Simulation summary

Within optB88-vdW, monoclinic Mo2TaV (C2/m, No. 12) is found to have a mean density of states in a window of roughly ±0.2 eV centred on E_F of 0.836 states/eV per atom and a ⟨v_F⟩ of 5.383 10⁵ m/s.
Within PBEsol+DMFT, hexagonal Al3Ti2Zn (P63/mmc, No. 194) (lattice parameters set to Sc2ZnAl3 values) is found to have a largest long-lived d-shell local moment in the paramagnetic state of 0.351 μB, a largest instantaneous d-electron local moment of 1.709 μB and a mass enhancement factor of 1.325.
Within HSE06, Sc2ZrIn (P4/mmm) (+2% biaxial strain in the (001) plane) is found to have a calculated band gap E_g of 0.00 eV.
Within rVV10, As4S3O (P1) (-3% biaxial strain in the (001) plane) is found to have a strain energy per atom of 10.95 meV per atom and an average in-plane stress (tensile positive) of -2.678 GPa.